{"compound": "MoRh", "space_group": "P-6m2", "system": "on the lattice of RuRh", "method": "LAK", "density of states within about 0.2 eV of the Fermi level [states/eV per atom]": 0.863, "mean Fermi velocity [10⁵ m/s]": 5.087}
{"compound": "Nb2SiC", "space_group": "P6_3/mmc, no. 194", "method": "PET-OMAD-S (machine-learned potential)", "lowest optical phonon at the zone centre (negative if imaginary) [cm⁻¹]": 104.7}